Calculated properties

Formula & Space group & Case & Functional & Strain normal to the (0001) plane [%] \\
\hline
PbGeMo$_2$Te$_6$ & R3 & +1% biaxial strain in the (0001) plane & rev-vdW-DF2 & -1.456 \\
ordered Cd$_{0.5}$Zn$_{0.5}$O & P3m1 & -1.5% biaxial strain in the (0001) plane & DFT (PBEsol) & 1.432 \\
Ga$_5$AlP$_6$ & P3m1 & +1% biaxial strain in the (0001) plane & DFT (PBE) & -0.354 \\
Sr2CaO3 & P-3m1 & +2.4% biaxial strain in the (0001) plane & DFT (PBE) & -1.422 \\
In$_5$GaTe$_2$Se$_4$ & P3m1 & +1.2% biaxial strain in the (0001) plane & PBE+D3(BJ) & -0.962 \\
Mn$_2$SbPSe$_6$ & R3 & -1.2% biaxial strain in the (0001) plane & rVV10 & 1.383 \\
ordered In$_{0.75}$Al$_{0.25}$N & R3m & -0.8% biaxial strain in the (0001) plane & DFT (PBE) & 0.442 \\
RuCo$_2$Ni$_2$Si$_{10}$ & R$\bar{3}$m & +2% biaxial strain in the (0001) plane & DFT (PBEsol) & -1.610 \\
γ-gallium selenide & - & +1% biaxial strain in the (0001) plane & r2SCAN+D3(BJ) & -0.694 \\
Co$_3$Ag$_2$Cu & P3m1 & +0.8% biaxial strain in the (0001) plane & DFT (PBE) & -0.628 \\
YFe$_2$ & P6$_3$/mmc & +0.75% biaxial strain in the (0001) plane & DFT (PBEsol) & -0.626 \\
2H-tungsten diselenide & P6$_3$/mmc & -2% biaxial strain in the (0001) plane & PBE+D3(BJ) & 0.801 \\
ordered Mg$_{0.5}$Zn$_{0.5}$O & P3m1 & -0.8% biaxial strain in the (0001) plane & DFT (PBE) & 0.802 \\
kalsilite (KAlSiO$_4$) & P6$_3$ & -2% biaxial strain in the (0001) plane & DFT (PBEsol) & 0.663 \\
GeC5 & P3m1 & -1.2% biaxial strain in the (0001) plane & DFT (PBEsol) & 0.269 \\
CsBiRe2O8 & P-3m1 & -1.5% biaxial strain in the (0001) plane & r2SCAN meta-GGA & 2.133 \\